Calculated properties

When the reaction [C6H6N]* + HfCp2Cl2 → Cl* + [C6H6N]Hf(C5H5)2Cl (HfCp2Cl2 = dichlorobis(cyclopentadienyl)hafnium) at a full inhibitor layer of aniline (bound by aniline + OH* → C6H6N* + H2O; 4.2 per nm²), less one molecule per cell, on amorphous HfO$_2$ with 6.7×10¹⁴ OH/cm² (A = 1.19 nm² per cell) is calculated with r²SCAN+rVV10 (remark: not checked against measurements; one patch of a glass that a learned potential made), the reaction energy from the separated reactants to the adsorbed products is -0.86 eV and the ΔE$_{rxn}$ (separated reactants → separated products) is 0.40 eV. We ran CCSD(T)//ωB97X-D3(BJ) on gaseous ZnEtF (name: ethylfluorozinc) (remark: not checked against measurements) and found that its adiabatic ionization energy (AIE) is 9.87 eV. We ran PBEsol ΔSCF on r²SCAN+rVV10 geometries on a surface Al atom (bonded to 6 Ru and 3 Al, and to Co of the adsorbate; level with the adsorbate-free surface's top heavy atom; one of 2 alike) beside intact adsorbed CoCp2 on bare RuAl(110) (coverage 1.00 per nm²) (remark: its lab check passed, but had no case like this; partly dissociated, with a bond stretched by over 18%; at best metastable, as a reacted form is lower) and found that its ΔBE(Al 2p3/2) vs. the substrate peak is 0.46 eV. When the reaction CH3O3S* + H* → MeSO3H at a full inhibitor layer of methanesulfonic acid (bound by MeSO3H + OH* → CH3SO3* + H2O; 3.4 per nm²) on amorphous SiO$_2$ with 4.1×10¹⁴ OH/cm² (A = 1.45 nm² per cell) is calculated with HSE06-D3(BJ)//r²SCAN+rVV10 (remark: r2SCAN+rVV10 missed its lab check on layers' densities and losses; one patch of a glass that a learned potential made; the products lie above the transition state; the slab has a lower form), the reaction barrier is 1.11 eV. We ran HSE06 hybrid DFT on N_O in a-InGaZnO$_4$ (mean over 3 sites with 2 In + 1 Ga + 1 Zn around the replaced O) (remark: a learned potential made the glass; not checked against measurements, and a related check on crystals missed) and found that its ΔE$_{rxn}$ of O vacancy filling (½N$_2$ reference, charge 0 → -1, E$_F$ = E$_C$, negative when favored) is 0.25 eV and its ΔE$_{rxn}$ of O vacancy filling (½N$_2$ reference, charge +2 → -1, E$_F$ = E$_C$, negative when favored) is 0.07 eV. We ran r²SCAN with spin–orbit coupling + Boltzmann transport with a constant mean free path on CaInRh (Pnma) (r2SCAN-relaxed structure, b < a < c) (remark: the same calculation in r2SCAN missed its lab check) and found that its single-band carrier concentration at 295 K from the absolute value of the mean R$_H$ is 2.05 ×10²² cm⁻³ and its ratio of Hall mobility to mean free path (in nm) at 295 K is 1.96 cm²/(V s). When the gas-phase dissociative electron attachment e⁻ + MoCl5(NCO) → MoCl4(NCO)⁻ + Cl is calculated with r²SCAN-D4//ωB97X-D3(BJ) (remark: not checked against measurements), the 0 K thermochemical threshold energy is -2.07 eV. We ran r2SCAN meta-GGA on the Ti adatom on Al-terminated Cmmm Al2Ti(001) (no reconstruction, termination of lowest surface energy, lattice parameters a < b) (remark: this method missed its lab check on pure metals' adatoms; its lowest form is Ti on Al's site plus Al adatom; uses lower magnetic states in which it wasn't relaxed; this ideal face wouldn't be stable in equilibrium) and found that its migration energy along [100] is 1.24 eV, its ΔE$_f$ + ΔE$_m$ for diffusive transport along [100], stoichiometric crystal at 300 °C is 2.03 eV, its E‡ for migration parallel to [100], relative to the unreconstructed defect configuration is 0.28 eV, its hopping barrier across [100] is 1.86 eV, its diffusion activation energy Q = E$_f$ + E$_m$ across [100], stoichiometric crystal at 300 °C is 2.64 eV and its relative saddle energy (path ⊥ [100], unreconstructed defect taken as zero) is 0.90 eV. We ran a mean-field microkinetic model on r²SCAN+rVV10//rev-vdW-DF2 (worse than guessing on published processes) on the thermal ALD cycle MoO$_2$Br$_2$ → purge → SiH$_3$Cl → purge for Mo$_3$Si on the Si-terminated (110) surface of Mo$_3$Si (doses: 10 Pa for 2 s then 100 Pa for 10 s, with 5 s purges) (remark: this model missed its lab check; some by-products' volatility is assumed; saturation is unsure, as dense layers rebuild the surface; no growth of Mo3Si, with solid SiO2 favoured; that may be false, as this functional puts deposition too far uphill) and found that its net number of Mo atoms deposited per unit area per cycle at 400 °C is 0.00 atoms/nm² and its net number of Si atoms deposited per unit area per cycle at 400 °C is 0.00 atoms/nm². We ran scalar-relativistic PBE0 on the strontium–palladium neutral-atom pair in isolation (lowest-energy state found, zero impact parameter, as a function of c.m. collision energy) (remark: not checked against measurements) and found that its apsis of the collision at 1 eV is 1.871 Å, its apsis of the collision at 3 eV is 1.775 Å, its apsis of the collision at 10 eV is 1.599 Å, its apsis of the collision at 30 eV is 1.389 Å, its apsis of the collision at 100 eV is 1.135 Å and its apsis of the collision at 300 eV is 0.910 Å. We ran r2SCAN meta-GGA on an O atom (bonded to 2 Ga and 1 Zn; 3.30 Å from the defect) at an O vacancy (charge +2; the missing O was bonded to 1 Ga and 2 Zn; nearest metals Zn at 2.4 Å, Zn at 2.5 Å, Ga at 2.7 Å, In at 2.9 Å and Ga at 3.4 Å) in amorphous In-Ga-Zn oxide (In:Ga:Zn = 5:1:3) (remark: such values missed their lab check; a learned potential made the glass) and found that its ¹⁷O quadrupolar coupling constant C_Q is 5.32 MHz and its asymmetry parameter of the nuclear quadrupole interaction is 0.80. When hexamethyldisiloxane adsorbed on hydroxylated α-Al2O3(0001), with 15.3 bridging OH per nm² (coverage 0.73 per nm², intact) is calculated with r²SCAN+rVV10, the min. nonbonded d(H···O), H in adsorbate, O in surface is 2.24 Å and the largest adsorption-induced change in Si-O bond length is 0.010 Å. When HF-induced splitting of InCl$_2$(H$_2$O)-PH$_2$ (InP model cluster) at its In–P bond under aqueous conditions (3 additional explicit H₂O, etchant at 1 mol L⁻¹, path starting with binding of the new group at the metal center) is calculated with ωB97M-V/C-PCM//B3LYP-D4 (remark: this method missed its lab check; includes the metal's uptake of water; the metal may hold too few waters), the ΔG(separated reactants → product complex) at 25 °C is -9.7 kJ mol⁻¹. When an ordered monolayer of the thiol C7H8S (R-SH → RS* + ½ H2, R = benzyl) on clean gold (111) surface (4.58 × 10¹⁴ molecules/cm², 2 per cell) is calculated with r²SCAN+rVV10 on rev-vdW-DF2 geometries (remark: not checked against measurements; without the herringbone reconstruction), the work function of the bare surface is 5.29 eV. We ran BEEF-vdW on rescaled rev-vdW-DF2 geometries on As substituting for one Co atom at a depth of 3.0 Å in Co/Si-terminated CoSi(100) (remark: the same calculation in rev-vdW-DF2 missed its lab check on pure metals; the clean slab may be magnetic; metastable, as a structure with a displaced host atom lies over 1 eV lower) and found that its E$_{sub}$ (As from AsH$_3$(g) − 3/2 H$_2$(g), Co to FM bulk Co) is 2.95 eV. When Zr on C's site in 3C-SiC (F-43m) is calculated with DD-RSH-CAM (remark: less sure for a partly filled d or f shell), the trap level E$_t$ − E$_v$ (+3/+2) is 0.62 eV and the trap depth E$_c$ − E$_t$ (+3/+2) is 1.83 eV.